First-principles data

crystal & symmetry & system & functional & remark & DOS within ~0.2 eV of E$_F$ [states/eV per atom] \\
\hline
intermetallic Mg$_4$PdAl & I422 & (100) slab, 6.7 Å film & r²SCAN+rVV10 & doubtful & 0.415 \\
LiO2 & Pa-3 & (001) surface, 12.0 Å film & PBEsol & - & 0.334 \\